a-SiO2 with an OH site density of 4.1 sites/nm², reaction O-H* + SiH2(NEt2)2 → O-SiH2(NEt2)* + HNEt2 (SiH2(NEt2)2 = bis(diethylamino)silane) at a full inhibitor layer of (dimethylamino)trimethylsilane (bound by SiMe3(NMe2) + H* → SiC3H9* + C2H7N; 2.8 per nm²), less one molecule per cell,, 1.45 nm² cell; rev-vdW-DF2//r2SCAN+rVV10 (remark: not checked against measurements; one patch of a glass that a learned potential made; the slab has a lower form); apparent barrier (transition state vs. separated reactants): -0.15 eV; activation energy from the adsorbed state: 0.49 eV; inhibitor-induced shift in transition-state energy (inhibited minus uninhibited surface, each at its best site): 0.71 eV; reaction energy from the separated reactants to the adsorbed products: -0.91 eV; reaction energy to the fully separated products, referenced to the separated reactants: -0.54 eV